Calculated properties

Within ωB97M-V//ωB97X-D3(BJ), the gas-phase dissociation SbH2Ph⁺ → SbHPh⁺ + H (remark: not checked against measurements) is found to have a dissociation energy at 0 K of 1.80 eV.